Simulation summary

lithium zirconium nitride (P-3m1, No. 164), +1.6% biaxial strain parallel to (0001)
functional: PBEsol on HSE06 bands+SOC
remark: doubtful
mobility of electrons along the normal to the strained plane at T = 300 K: 3.666 cm²/(V s)